DFT results

We ran transition-state theory on ωB97M(2)//PBE0-D3(BJ) on the gas-phase reaction Si(OEt)4 + H2S → Si(OEt)3(SH) + EtOH (remark: not checked against measurements; the barrier from the reactants' complex may be much higher) and found that its log10 of the pseudo-first-order rate coefficient (s⁻¹) at 200 °C under 100 Pa of the co-reactant is -12.6, its log10 of the pseudo-first-order rate coefficient (s⁻¹) at 300 °C under 100 Pa of the co-reactant is -10.1 and its log10 of the pseudo-first-order rate coefficient (s⁻¹) at 400 °C under 100 Pa of the co-reactant is -8.3.

When a nearest-neighbor Ti_Hf–H_i pair in baddeleyite-type hafnia (charge state +1, C1 symmetry) is calculated with RPBE at r2SCAN's lattice, the H–O bond length at the defect is 0.982 angstrom and the H...O separation between the hydrogen of the defect and the closest acceptor it points towards is 2.082 angstrom.

We ran r2SCAN on a missing O atom near the interface of Al2O3 on In0.5Ga0.5As(001) terminated by cations (0.1 Å into the In0.5Ga0.5As from interface 1, the upper cation-terminated (001) face of In0.5Ga0.5As against Al2O3, total charge +1, reaction: H in the O vacancy → the vacancy + H on a nearby anion) (remark: one path at one site in one model; only H's modes are counted; not checked against measurements) and found that its ZPE correction to the forward barrier (H) is -0.068 eV, its ZPE correction to the forward barrier (D) is -0.048 eV, its ΔE_ZPE,rev (H) is -0.190 eV, its change in reverse barrier height due to zero-point energy, D case is -0.134 eV, its zero-point energy contribution to ΔE of reaction, with hydrogen is 0.122 eV and its reaction ZPE change, products minus reactants, with D is 0.086 eV.

We ran optB86b-vdW on r2SCAN geometries on vacancy-mediated Li diffusion in nickel monoaluminide (NiAl) (space group Pm-3m, No. 221) (on the Ni sublattice, in a pair with one Ni vacancy) (remark: not checked against measurements) and found that its solute–vacancy binding energy (positive = attractive) is 0.06 eV.

When ZB GaN containing 16.7% zinc and 16.7% silicon (cation basis) (stress-free, Ga32Zn8Si8N48 SQS supercell, one configuration) is calculated with LDA (remark: not checked against measurements), the lattice parameter a is 4.412 angstrom.

When gaseous LuI2 (name: lutetium diiodide) is calculated with binary-encounter-Bethe (BEB) theory on Hartree-Fock orbitals with an ωB97M-V threshold (remark: not checked against measurements; Hartree-Fock's electronic state may differ from DFT's), the Maxwellian electron-impact ionization rate coefficient at Te = 2 eV is 1.2e-15 m³/s, the Maxwellian electron-impact ionization rate coefficient at Te = 3 eV is 7.2e-15 m³/s, the Maxwellian electron-impact ionization rate coefficient at Te = 5 eV is 3.6e-14 m³/s and the Maxwellian electron-impact ionization rate coefficient at Te = 10 eV is 1.4e-13 m³/s.

When a-Ga-Zn-O (Ga:Zn = 1:2) containing an O_i defect (site relaxing to an O–O peroxide dimer in the 0 charge state, with neighbors Ga at 1.90 Å and Zn at 2.08 Å on one end, two Zn at 1.92 and 1.98 Å on the other) is calculated with r2SCAN (remark: a learned potential made the glass; not checked against measurements, and a related check on crystals missed; a single hole may be bound too weakly; one site in one model; a lower form of another sort isn't counted), the effective Hubbard correlation energy U of the defect is -0.64 eV.

We ran rev-vdW-DF2//r2SCAN+rVV10 on the reaction N-H* + N-Hf(NH2)3* → (N)2Hf(NH2)2* + NH3 (condensation; following N-H* + HfCl4 → N-HfCl3* + HCl and then N-HfCl3* + NH3 → N-HfCl2(NH2)* + HCl and then N-HfCl2(NH2)* + NH3 → N-HfCl(NH2)2* + HCl and then N-HfCl(NH2)2* + NH3 → N-Hf(NH2)3* + HCl; the grafted Hf is bonded to one NH and one NH2 of the surface) on AlN(10-10) with full NH2 coverage of the surface Al sites and full H coverage of the surface N sites (one per site) (surface cell area 0.93 nm²) (remark: not checked against measurements) and found that its activation energy is 0.45 eV, its barrier for the back reaction of the adsorbed products is 0.24 eV and its overall reaction barrier, maximum energy rise from any state to a subsequent state, including product desorption is 1.36 eV.

We ran RPBE//r2SCAN+rVV10 on the reaction Mn(hfac)* + Cl* + Hhfac(g) → Mn(hfac)2* + HCl(g) at a top Mn atom (originally bonded to 5 Cl) on MnCl2(10-14) (1.58 nm² cell) (remark: not checked against measurements) and found that its reaction energy of the ligand's uptake is 0.77 eV.

We ran one-shot HSE06 on r2SCAN+rVV10 orbitals and geometries on an isolated slab with 8 metal-atom layers built from bulk P21/c ZrO2 in the (-101) orientation (adsorbate density 3 HF/35 Å² on each face) (remark: not checked against measurements; sensitive to the arrangement of H) and found that its change in ionization potential relative to the bare film (from the bulk VBM, averaged over both surfaces) is 1.30 eV.

When monoclinic (P21/c) ZrO2 where La and Al occupy 3.12% and 3.12% of the cation sites and compensating vacancies occupy 1.56% of the O sites (stress-free, Zr30LaAlO63 SQS supercell, one configuration) is calculated with HSE06 (remark: not checked against measurements), the average high-frequency dielectric constant ε∞ is 4.46.

We ran ωB97X-D3(BJ) on gaseous V(OMe) (name: methoxovanadium) and found that its ZPE correction is 1.113 eV, its harmonic wavenumber of the lowest-frequency vibration is 81 1/cm and its highest harmonic frequency ω_max is 3081 1/cm.